Simulation summary

- orthorhombic ScFe2Si2(0 1 1) (Pbcm), Sc-terminated, with Si beneath: DFT-r2SCAN γ_surf 1.89 J m-2
- Ca2VO4 (Pbam), (201) surface, ending in Ca over O: r2SCAN+U γ_surf 0.70 J m-2
- Hf3ZnN (Cmcm), (010) surface, ending in Zn over 2 Hf: DFT-r2SCAN γ_surf 2.20 J m-2
- rhombohedral Sr2N (distrontium nitride) (R-3m), (0001)-oriented surface, Sr-terminated, with N beneath: r2SCAN+rVV10 γ_surf 0.46 J m-2
- Al2GeO5 (Cmcm), (010) surface, ending in 2 O over 2 Al: DFT-r2SCAN γ_surf 1.48 J m-2
- In2Nb3F9 (C2/m), (001) surface, ending in 2 In over 5 F: DFT-r2SCAN γ_surf 0.12 J m-2
- orthorhombic GaVO4 (gallium orthovanadate) (Cmcm), (0 1 1)-oriented surface, terminated by 3 O, with O beneath: DFT-r2SCAN γ_surf 0.60 J m-2
- orthorhombic ZnFeSnO4(1 0 1) (Imma), terminated by a half layer of Fe, with Zn beneath: DFT-r2SCAN γ_surf 1.05 J m-2
- trigonal Sr3Al2NbO9(10-10) (P-3m1), terminated by a half layer of O, with SrAlO, 2 O and SrNbO beneath: DFT-r2SCAN γ_surf 1.10 J m-2
- rhombohedral Cr2O3 (chromic oxide) (R-3c), (01-12)-oriented surface, O-terminated, with Cr beneath: r2SCAN+U γ_surf 1.65 J m-2
- orthorhombic Ca3Mn2O7(1 1 0) (Cmc21), terminated by O (out of CaO), with Ca (out of CaO) and O beneath: r2SCAN+U γ_surf 1.41 J m-2
- triclinic GaV2O5(0 1 -1) (P-1), Ga-terminated, with a half layer of O, O and V beneath: DFT-r2SCAN γ_surf 1.17 J m-2
- AgCuS (Pnma), (001) surface, ending in S over Ag: DFT-r2SCAN γ_surf 0.45 J m-2
- monoclinic Sr2Co(PO4)2(0 1 0) (P21/c), Sr-terminated, with O beneath: r2SCAN+U γ_surf 0.63 J m-2
- orthorhombic TmOsB4(0 1 0) (Pbam), terminated by 2 B, with Tm beneath: DFT-r2SCAN γ_surf 3.00 J m-2
- triclinic C18H20Cu2I2N2O4S2(1 -1 1) (P-1), terminated by a half layer of H2I2, with H beneath: r2SCAN+rVV10 γ_surf 0.15 J m-2
- rhombohedral BaSnF6 (barium hexafluorostannate) (R-3), (14-50)-oriented surface, terminated by F (out of BaSnF2), with a half layer of F, a half layer of F, BaSnF (out of BaSnF2) and 2 F beneath: DFT-r2SCAN γ_surf 0.34 J m-2
- orthorhombic Sr7In3O2(1 1 0) (Cmmm), terminated by a half layer of Sr, with SrO, Sr and In beneath: DFT-r2SCAN γ_surf 0.65 J m-2
- orthorhombic Hf3GaN(0 1 0) (Cmcm), terminated by a half layer of Ga, with 2 Hf beneath: DFT-r2SCAN γ_surf 2.23 J m-2
- NaCl-type mercuric selenide(1 0 0), HgSe-terminated, with HgSe beneath: DFT-r2SCAN γ_surf 0.27 J m-2
- alpha-platinum dibismuthide(0 0 1), Bi-terminated, with Pt beneath: r2SCAN+rVV10 γ_surf 0.82 J m-2
- orthorhombic SrEr2S4(1 0 0) (Pnma), Sr-terminated, with S beneath: DFT-r2SCAN γ_surf 0.68 J m-2
- Ge4SeS3 (P-1), (-112) surface, ending in 2 S over Se: r2SCAN+rVV10 γ_surf 0.37 J m-2
- Cu2MoO5 (C2/m), (10-1) surface, ending in O over O: DFT-r2SCAN γ_surf 0.27 J m-2
- cubic perovskite barium titanium oxide(1 0 0), terminated by a half layer of TiO2, with BaO beneath: DFT-r2SCAN γ_surf 1.20 J m-2
- rhombohedral ordered Sr0.5Ca0.5O(10-17) (R-3m), terminated by a half layer of Sr, with O beneath: DFT-r2SCAN γ_surf 1.04 J m-2
- hexagonal Li2Pt(11-20) (P6/mmm), terminated by a half layer of Li2Pt, with Li2Pt beneath: DFT-r2SCAN γ_surf 0.89 J m-2
- orthorhombic SrSbF5(0 1 0) (Pbcm), terminated by 2 F, with Sb beneath: DFT-r2SCAN γ_surf 0.29 J m-2
- RuRh4Al5 (P4/mmm), (110) surface, ending in RuRh4Al5 over RuRh4Al5: DFT-r2SCAN γ_surf 2.23 J m-2
- orthorhombic Cu2SnTe3(0 1 0) (Imm2), Te-terminated, with Cu beneath: r2SCAN+rVV10 γ_surf 0.44 J m-2
- 2H-copper scandium oxide(21-30), CuO2-terminated, with 2 Sc beneath: DFT-r2SCAN γ_surf 1.11 J m-2
- rhombohedral ordered Mg0.5Hg0.5Se(11-20) (R3m), MgHgSe2-terminated, with MgHgSe2 beneath: r2SCAN+rVV10 γ_surf 0.46 J m-2